Calculated properties

[r2SCAN] NaNbMoO6 (space group P21): density = 4.49 g/cm³, energy above competing phases = 36 meV/atom, cohesive energy = 5.79 eV/atom
[r2SCAN] Sc2H3 (space group Pm-3m): density = 2.88 g/cm³, energy above competing phases = 380 meV/atom, cohesive energy = 3.31 eV/atom, states at Fermi level = 0.66 per eV per atom
[r2SCAN+rVV10] Mg2AsI (space group R-3m): density = 4.21 g/cm³, energy above competing phases = 68 meV/atom, cohesive energy = 2.91 eV/atom
[r2SCAN] K3AgO2 (space group Ibam): density = 3.50 g/cm³, cohesive energy = 2.90 eV/atom [experimental value: K3AgO2 (P212121): density 3.45 g/cm³ (single crystal)]
[r2SCAN+rVV10] CuAlBr4 (space group P-42c): density = 4.08 g/cm³, energy above competing phases = -13 meV/atom, cohesive energy = 3.26 eV/atom
[r2SCAN] PbHfO3 (space group R3m): density = 10.01 g/cm³, energy above competing phases = 19 meV/atom, cohesive energy = 6.30 eV/atom
[r2SCAN] LiAcH3 (space group Pm-3m): density = 6.50 g/cm³, cohesive energy = 2.88 eV/atom, states at Fermi level = 0.319 per eV per atom
[r2SCAN+rVV10] 1T-IrTe2: density = 10.17 g/cm³, energy above competing phases = 37 meV/atom, cohesive energy = 4.51 eV/atom, states at Fermi level = 0.57 per eV per atom [experimental value: density 10.3 g/cm³ (X-ray density)]
[r2SCAN] ScTi2O4 (space group I4/mmm): density = 4.61 g/cm³, cohesive energy = 6.67 eV/atom, states at Fermi level = 0.309 per eV per atom
[r2SCAN+rVV10] CsClO2 (space group Cmcm): density = 3.78 g/cm³, energy above competing phases = 350 meV/atom, cohesive energy = 2.80 eV/atom
[r2SCAN+rVV10] PbICl (space group R-3m): density = 5.73 g/cm³, energy above competing phases = 38 meV/atom, cohesive energy = 3.02 eV/atom
[PBEsol] RhPdSi (space group F-43m): density = 9.03 g/cm³, states at Fermi level = 0.39 per eV per atom